formula; space group; case; method; ER of the wire-grid polarizer (WGP) at 248 nm [dB]; wire-grid polarizer transmittance at 248 nm [%]
Pt₂Zn₃Sn₂; No. 194; -; Meep, on r2SCAN+rVV10; 25.1; 45
1T-TiSe₂; -; -; Meep, on r2SCAN+D4; 25.6; 46
Ti3Ga2N; P4132; -; Meep, on r2SCAN; 34.2; 46
CuFe₂V₃O₁₂; No. 2; gap: own, wavelength: 248, period: 100, width: 30, height: 150; Meep, on r2SCAN+U; 20.2; 49
pilsenite (Bi4Te3); R-3m; -; Meep, on r2SCAN+rVV10; 10.2; 37
La4IrO7; C2/m; -; Meep, on r2SCAN; 11.7; 66
Ti3Sn7O20; Cmmm; -; Meep, on r2SCAN with the gap of HSE06; 5.1; 84
SnVO₄; No. 65; -; Meep, on r2SCAN+U with the gap of HSE06; 20.5; 53
Th2Zn17-type Sm₂Fe₁₅Al₂; No. 166; -; Meep, on r2SCAN; 20.9; 45
sillenite Bi₂₅FeO₄₀; No. 195; -; Meep, on r2SCAN+U with the gap of HSE06; 20.3; 48
LuNi2O4; Fd-3m; -; Meep, on r2SCAN; 18.3; 55
Mn; No. 229; gap: HSE06, wavelength: 248, period: 100, width: 30, height: 150; Meep, on r2SCAN; 29.6; 54
cobalt blue (CoAl₂O₄); -; -; Meep, on r2SCAN+U with the gap of HSE06; 0.1; 99
Ti₄CO; No. 74; -; Meep, on r2SCAN; 28.9; 46
Fe₁₃Pt₃; No. 221; -; Meep, on r2SCAN; 20.4; 45
layered perovskite Sr2RuO4; I4/mmm; -; Meep, on r2SCAN; 9.2; 68
Y₃GeN₂; No. 194; -; Meep, on r2SCAN; 23.6; 47
ZrPd₆Zn; No. 123; -; Meep, on r2SCAN; 22.3; 46
La₄Ni₂InB₆; No. 166; -; Meep, on r2SCAN; 26.7; 46
WPd12; Im-3; -; Meep, on r2SCAN; 20.9; 46
Na₂HgPb; No. 63; -; Meep, on r2SCAN+rVV10; 11.8; 36
La₃Sb₂S; No. 164; -; Meep, on r2SCAN+rVV10; 32.0; 44
Nd₂PdGe₃; No. 25; -; Meep, on r2SCAN; 27.7; 46
Ca₃FeMoO₇; No. 8; -; Meep, on r2SCAN+U with the gap of HSE06; 22.8; 48
PdBi; P63/mmc; -; Meep, on r2SCAN; 17.8; 42
TiWRe; P4mm; -; Meep, on r2SCAN; 34.7; 54
Pt₂Cu₅; No. 12; -; Meep, on r2SCAN; 18.5; 42
WAl12; Im-3; -; Meep, on r2SCAN; 25.1; 61
Ni2TaAl; Fm-3m; -; Meep, on r2SCAN; 28.5; 53
FeSbO₄; No. 109; -; Meep, on r2SCAN+U with the gap of HSE06; 19.8; 54
NiAsSe; P213; -; Meep, on r2SCAN; 27.1; 46
LuBiSe₂; No. 166; -; Meep, on r2SCAN+rVV10; 16.3; 41